First-principles data

Calculations on an H atom (of a hydroxyl; nearest O at 1.017 and 1.54 Å; its O has Ga at 1.84 Å (which has 4 O), Ga at 1.99 Å (3 O)) at interstitial H (charge -1; as a hydroxyl; nearest metals Ga at 2.4 Å, Ga at 2.4 Å, Zn at 2.5 Å, In at 3.1 Å and In at 3.2 Å) in amorphous InGaZnO4 (cooled at 3 K/ps) with LAK on r²SCAN geometries (remark: such values missed their lab check, which had only other elements; a learned potential made the glass; metals trap two of the electrons, and in HSE06 such forms are almost never as stable as charge +1; includes a lasting rearrangement of the glass) yield a quadrupole coupling C_Q of ²H of 0.155 MHz and a field-gradient asymmetry η of 0.10.

With r²SCAN, we obtain for an H atom (of a hydroxyl; nearest O at 0.969 and 2.45 Å; its O has Zn at 2.25 Å (which has 5 O), In at 2.33 Å (6 O), In at 2.48 Å (5 O)) at interstitial H (charge +1; as a hydroxyl; nearest metals Zn at 2.6 Å, In at 2.8 Å, Zn at 2.8 Å, In at 2.9 Å and Ga at 3.0 Å) in amorphous indium gallium zinc oxide with an atomic ratio of In:Ga:Zn = 5:1:3 (remark: such values missed their lab check, which had only other elements; a learned potential made the glass; includes a lasting rearrangement of the glass) a quadrupole coupling C_Q of ²H of 0.298 MHz and a field-gradient asymmetry η of 0.02.

Calculations on an H atom (neighbours Zn at 1.58 Å (which has 3 O), In at 2.14 Å (5 O); nearest O at 2.38 and 2.67 Å) at an O vacancy holding one H (charge -1; as H on metal; the missing O was bonded to 1 In and 2 Zn; nearest metals Zn at 1.6 Å, Zn at 1.9 Å, In at 2.0 Å, Zn at 3.0 Å and Zn at 3.1 Å) in amorphous indium gallium zinc oxide with an atomic ratio of In:Ga:Zn = 1:1:2 with LAK on r²SCAN geometries (remark: such values missed their lab check, which had only other elements; a learned potential made the glass; it may ionize in a larger cell; metals trap two of the electrons, and in HSE06 such forms are almost never as stable as charge +1) yield a quadrupole coupling C_Q of ²H of 0.078 MHz and a field-gradient asymmetry η of 0.06.

Calculations on an H atom (of a hydroxyl; nearest O at 0.966 and 2.20 Å; its O has Ga at 1.89 Å (which has 4 O), Zn at 2.19 Å (5 O)) at interstitial H (charge -1; as a hydroxyl; nearest metals Ga at 2.4 Å, Zn at 2.7 Å, Ga at 2.9 Å, In at 3.1 Å and In at 3.2 Å) in amorphous In-Ga-Zn oxide (In:Ga:Zn = 1:3:2) with HSE06 on r²SCAN geometries (remark: such values missed their lab check, which had only other elements; a learned potential made the glass; metals trap two of the electrons, and in HSE06 such forms are almost never as stable as charge +1; includes a lasting rearrangement of the glass) yield a quadrupole coupling C_Q of ²H of 0.303 MHz and a field-gradient asymmetry η of 0.04.

Calculations on an H atom (of a hydroxyl; nearest O at 0.988 and 1.82 Å; its O has Ga at 1.89 Å (which has 3 O), Ga at 1.95 Å (4 O)) at an O vacancy holding two H (charge +2; as one H on metal and a hydroxyl; the missing O was bonded to 1 Ga and 3 Zn; nearest metals Ga at 1.7 Å, Zn at 2.0 Å, Zn at 2.1 Å, Zn at 2.4 Å and Ga at 3.3 Å) in amorphous indium gallium zinc oxide with an atomic ratio of In:Ga:Zn = 1:3:6 with LAK on r²SCAN geometries (remark: such values missed their lab check, which had only other elements; a learned potential made the glass; includes a lasting rearrangement of the glass) yield a quadrupole coupling C_Q of ²H of 0.227 MHz and a field-gradient asymmetry η of 0.11.

With LAK on r²SCAN geometries, we obtain for an H atom (neighbours Zn at 1.65 Å (which has 3 O), Zn at 1.81 Å (3 O); nearest O at 2.72 and 2.75 Å) at an O vacancy holding one H (charge +1; as H on metal; the missing O was bonded to 2 In and 2 Zn; nearest metals Zn at 1.8 Å, Zn at 2.0 Å, In at 2.3 Å, In at 2.6 Å and Ga at 3.4 Å) in amorphous indium gallium zinc oxide with an atomic ratio of In:Ga:Zn = 2:1:1 (remark: such values missed their lab check, which had only other elements; a learned potential made the glass; the sign means little, as η is near 1) a quadrupole coupling C_Q of ²H of 0.041 MHz and a field-gradient asymmetry η of 0.94.

Calculations on an H atom (neighbours Zn at 1.86 Å (which has 4 O), In at 1.97 Å (4 O); nearest O at 2.81 and 2.84 Å) at an O vacancy holding one H (charge +1; as H on metal; the missing O was bonded to 2 In and 2 Zn; nearest metals Zn at 1.8 Å, In at 2.2 Å, Zn at 2.6 Å, In at 3.1 Å and Ga at 3.1 Å) in amorphous indium gallium zinc oxide with an atomic ratio of In:Ga:Zn = 3:1:1 with LAK on r²SCAN geometries (remark: such values missed their lab check, which had only other elements; a learned potential made the glass) yield a quadrupole coupling C_Q of ²H of 0.047 MHz and a field-gradient asymmetry η of 0.07.

With r²SCAN, we obtain for an H atom (neighbours In at 1.86 Å (which has 5 O), In at 1.99 Å (5 O); nearest O at 2.59 and 2.77 Å) at interstitial H (charge -1; as H on metal; nearest metals In at 1.9 Å, In at 2.0 Å, Zn at 2.8 Å, In at 2.9 Å and Ga at 3.2 Å) in amorphous In-Ga-Zn oxide (In:Ga:Zn = 1:4:1) (remark: such values missed their lab check, which had only other elements; a learned potential made the glass; usually not the lowest form at this charge) a quadrupole coupling C_Q of ²H of 0.048 MHz and a field-gradient asymmetry η of 0.44.

With r²SCAN, we obtain for an H atom (of a hydroxyl; nearest O at 1.022 and 1.54 Å; its O has Ga at 1.95 Å (which has 3 O), Zn at 2.26 Å (4 O), In at 2.35 Å (5 O)) at interstitial H (charge -1; as a hydroxyl; nearest metals Zn at 2.3 Å, Ga at 2.3 Å, Zn at 2.6 Å, Zn at 2.7 Å and In at 2.7 Å) in amorphous indium gallium zinc oxide with an atomic ratio of In:Ga:Zn = 4:2:3 (remark: such values missed their lab check, which had only other elements; a learned potential made the glass; metals trap two of the electrons, and in HSE06 such forms are almost never as stable as charge +1) a quadrupole coupling C_Q of ²H of 0.148 MHz and a field-gradient asymmetry η of 0.04.

Calculations on an H atom (neighbours In at 1.78 Å (which has 4 O), Zn at 2.03 Å (4 O); nearest O at 2.55 and 2.82 Å) at an O vacancy holding two H (charge 0; as two H on metals; the missing O was bonded to 2 In and 1 Zn; nearest metals In at 2.0 Å, Zn at 2.3 Å, In at 2.4 Å, Ga at 2.8 Å and Ga at 3.4 Å) in amorphous indium gallium zinc oxide with an atomic ratio of In:Ga:Zn = 3:2:1 with LAK on r²SCAN geometries (remark: such values missed their lab check, which had only other elements; a learned potential made the glass) yield a quadrupole coupling C_Q of ²H of 0.063 MHz and a field-gradient asymmetry η of 0.15.

Calculations on an H atom (neighbours Zn at 1.64 Å (which has 3 O), Zn at 1.78 Å (4 O); nearest O at 2.49 and 2.57 Å) at interstitial H (charge -1; as H on metal; nearest metals Zn at 1.6 Å, Zn at 1.8 Å, In at 2.9 Å, Zn at 3.0 Å and In at 3.3 Å) in amorphous indium gallium zinc oxide with an atomic ratio of In:Ga:Zn = 1:1:4 with r²SCAN (remark: such values missed their lab check, which had only other elements; a learned potential made the glass; usually not the lowest form at this charge) yield a quadrupole coupling C_Q of ²H of 0.061 MHz and a field-gradient asymmetry η of 0.38.